First-principles data

P-3m1 SrMg2Bi2(0001) on R-3c Al2O3(0001) / r²SCAN+rVV10 with HSE06 band edges / valence offset (film less substrate): 5.07 eV / conduction offset (film less substrate): -2.56 eV
tetragonal MnF2 (101) on zircon-type HfSiO4 (110) / r²SCAN+rVV10 with HSE06 band edges / valence offset (film less substrate): 1.71 eV / conduction offset (film less substrate): -0.763 eV
orthorhombic MoO3 (100) on cubic RbI (110) / r²SCAN+rVV10 with HSE06 band edges / valence offset (film less substrate): -2.67 eV / conduction offset (film less substrate): -4.07 eV
half-Heusler YPtSb (110) on cubic NaF (100), coincidence cell 2 / r²SCAN+rVV10 with HSE06 band edges / valence offset (film less substrate): 6.83 eV / conduction offset (film less substrate): -1.36 eV
cubic MgRh2O4 (111) on hexagonal InGaO3 (0001) / r²SCAN+rVV10 with HSE06 band edges / valence offset (film less substrate): 1.23 eV / conduction offset (film less substrate): 1.05 eV
orthorhombic CaH2 (011) on double perovskite Ca3WO6 (10-1) / r²SCAN+rVV10 with HSE06 band edges / valence offset (film less substrate): 1.59 eV / conduction offset (film less substrate): 1.10 eV
R-3m RbNdO2(0001) on P63/mmc MoTe2(0001) / r²SCAN+rVV10 with HSE06 band edges (remark: 4f levels left out) / valence offset (film less substrate): 0.307 eV / conduction offset (film less substrate): 3.89 eV
R-3m RbTmS2(0001) on P63mc CdS(10-10) / r²SCAN+rVV10 with HSE06 band edges (remark: 4f levels left out) / valence offset (film less substrate): 2.21 eV / conduction offset (film less substrate): 3.20 eV
P4/nmm LaOCl(001) on P63/mmc MoSe2(0001), fit 2 / r²SCAN+rVV10 with HSE06 band edges / valence offset (film less substrate): -2.57 eV / conduction offset (film less substrate): 1.63 eV
monoclinic Cu2SnS3 (010) on tetragonal CuAlS2 (110) / r²SCAN+rVV10 with HSE06 band edges / valence offset (film less substrate): 0.959 eV / conduction offset (film less substrate): -1.57 eV
tetragonal BaTiO3 (100) on palmierite-type Sr3V2O8 (0001) / r²SCAN+rVV10 with HSE06 band edges / valence offset (film less substrate): 0.674 eV / conduction offset (film less substrate): -1.27 eV
α-SnWO4 (110) on triclinic HfZrO4 (101) [baddeleyite (-101)] / r²SCAN+rVV10 with HSE06 band edges / valence offset (film less substrate): 2.52 eV / conduction offset (film less substrate): -1.07 eV
rhombohedral NiCl2 (0001) on hexagonal WSe2 (0001) / r²SCAN+rVV10 with HSE06 band edges / valence offset (film less substrate): -2.92 eV / conduction offset (film less substrate): -0.101 eV
R-3m Sb2Te2Se(0001) on Fd-3m Ge(111), fit 2 / r²SCAN+rVV10 with HSE06 band edges / valence offset (film less substrate): -0.257 eV / conduction offset (film less substrate): -0.721 eV
rocksaline MgMoN2 (0001) on orthorhombic SrCaSi (100) / r²SCAN+rVV10 with HSE06 band edges / valence offset (film less substrate): 0.623 eV / conduction offset (film less substrate): 1.06 eV
cubic Rb2O (110) on anti-bixbyite Mg3P2 (110) / r²SCAN+rVV10 with HSE06 band edges / valence offset (film less substrate): -0.292 eV / conduction offset (film less substrate): 0.224 eV
cubic Si (100) on cubic ZrO2 (110) / r²SCAN+rVV10 with HSE06 band edges / valence offset (film less substrate): 3.41 eV / conduction offset (film less substrate): -0.466 eV; vs experiment: the interface of Si with ZrO2: valence band offset 3 eV (in size), conduction band offset 1.76 eV (in size, XPS)
tetragonal Ba4Sb2O (001) on cubic GaAs (100) / r²SCAN+rVV10 with HSE06 band edges / valence offset (film less substrate): 0.591 eV / conduction offset (film less substrate): 0.241 eV
rock-salt MgO (100) on hexagonal SrAgP (10-14), coincidence cell 2 / r²SCAN+rVV10 with HSE06 band edges / valence offset (film less substrate): -4.06 eV / conduction offset (film less substrate): 1.69 eV
β-In2S3 (001) on cubic AlP (100) / r²SCAN+rVV10 with HSE06 band edges / valence offset (film less substrate): 0.175 eV / conduction offset (film less substrate): -0.159 eV
P21/c XeF4(10-2) on Pnma LaScO3(100) / r²SCAN+rVV10 with HSE06 band edges / valence offset (film less substrate): -1.20 eV / conduction offset (film less substrate): -2.39 eV
tetragonal LaCuOSe (102) on cubic ZnSe (100) / r²SCAN+rVV10 with HSE06 band edges / valence offset (film less substrate): 0.574 eV / conduction offset (film less substrate): 0.856 eV
monoclinic MgMoO4 (110) on hexagonal BeO (10-10) / r²SCAN+rVV10 with HSE06 band edges / valence offset (film less substrate): -0.627 eV / conduction offset (film less substrate): -5.11 eV
chalcopyrite AgGaTe2 (101) on monoclinic HgCdO2 (100) / r²SCAN+rVV10 with HSE06 band edges / valence offset (film less substrate): 1.72 eV / conduction offset (film less substrate): 0.923 eV